Crystal; Symmetry; Method; Result
YSnSe; P4/nmm, #129; r2SCAN+rVV10; states at Fermi level with spin-orbit coupling 0.37 per eV per atom
Rb2Pd2NpTe4; C2/m; r2SCAN+rVV10; states at Fermi level with spin-orbit coupling 0.43 per eV per atom
CaPd₈Pt₄; I4/mmm, #139; r2SCAN meta-GGA; states at Fermi level with spin-orbit coupling 1.03 per eV per atom
Ac₄GaCl₅; Immm, #71; r2SCAN+rVV10; states at Fermi level with spin-orbit coupling 0.42 per eV per atom
Ca₂Au₃Al₄Si₂; Cmmm, #65; r2SCAN meta-GGA; states at Fermi level with spin-orbit coupling 0.32 per eV per atom
La3NiAu; C2/m; r2SCAN meta-GGA; states at Fermi level with spin-orbit coupling 0.76 per eV per atom
TaRu₃P₂; Pmc2₁, #26; r2SCAN meta-GGA; "states at Fermi level with spin-orbit coupling 0.54 per eV per atom; cohesive energy with spin-orbit coupling 6.08 eV/atom"
HfNb₂Si₂; P4/mbm, #127; r2SCAN meta-GGA; "states at Fermi level with spin-orbit coupling 0.21 per eV per atom; cohesive energy with spin-orbit coupling 6.41 eV/atom"